Calculated properties

Crystal & Space group & Case & Theory & Remark & Result & measured \\
\hline
Ta$_{3}$Pd & No. 223 & - & LAK & - & formation energy -0.10 eV per atom & - \\
Ca$_{2}$SF$_{2}$ & No. 164 & sheared by +4.5% between the [0001] and [1$\bar{1}$00] axes & PET-OMat-S (machine-learned potential) & - & energy relative to the unstrained cell 4.991 meV/atom; shear stress 1.975 GPa & - \\
BaPt$_{4}$Cd & No. 216 & -2% isotropic strain within the (001) plane & r2SCAN+SOC & - & calculated band gap 0.00 eV & - \\
InAl$_{4}$P$_{4}$Sb & No. 160 & - & PBEsol & without LO-TO splitting & highest zone-center phonon 449 cm⁻¹ & - \\
Sn$_{5}$S$_{2}$Se$_{2}$Te & No. 160 & - & SG4 & doubtful: it includes the strain energy of another functional's geometry & formation energy -0.41 eV per atom & - \\
C15 TaCr$_{2}$ & - & -2% uniaxial deformation along [111] & r2SCAN & - & lattice constant a 6.880 Å; density 11.63 g/cm³; mean distance to the nearest neighbour 2.546 Å; shortest distance from Ta to its first shell of neighbours 2.816 Å; longest distance from Ta to its first shell of neighbours 2.994 Å; mean transverse strain 0.694 % & unstrained TaCr2 (C15, Fd-3m): a = 6.95 Å; unstrained TaCr2 (phase not stated): density 11.23 g/cm³ (X-ray density) \\
Al3As2Sb & I-4m2 & - & r2SCAN & - & volume 25.0 Å³ per atom & - \\
In$_{2}$Al$_{2}$AsBi$_{3}$ & No. 160 & - & PBEsol & - & formation energy 0.02 eV per atom & - \\
BeTa & No. 63 & - & r2SCAN & - & formation energy -0.21 eV per atom & - \\
ZnInF$_{6}$ & No. 148 & sheared by +1.8% between the [0001] and [1$\bar{1}$00] axes & r2SCAN & - & density of states within about 0.2 eV of the Fermi level 0.857 states/eV per atom; energy relative to the unstrained cell 0.546 meV/atom; shear stress 0.714 GPa & - \\
Ir$_{2}$Ni & No. 164 & -2% uniaxial deformation along [11$\bar{2}$0] & HISS & - & magnetic moment 0.38 μB per atom & - \\
V$_{8}$SeS$_{3}$ & No. 107 & - & r2SCAN+D3(BJ) & - & volume 14.3 Å³ per atom & - \\
SiCN$_{2}$ & No. 31 & +3% isotropic strain within the (001) plane & r2SCAN & - & static dielectric constant 8.4 & - \\
HfMoTe$_{4}$ & No. 3 & - & rVV10 & - & density of states within about 0.4 eV of the Fermi level 0.727 states/eV per atom; highest zone-centre vibration of the computed cell 214.6 cm⁻¹ & - \\
Sc$_{4}$PdPt$_{3}$Zn$_{2}$ & No. 8 & - & MACE-MPA-0 (machine-learned potential) & - & formation energy -0.94 eV per atom & - \\
ScAl$_{4}$P$_{5}$ & No. 82 & - & PET-OMat-S (machine-learned potential) & - & volume 22.0 Å³ per atom & - \\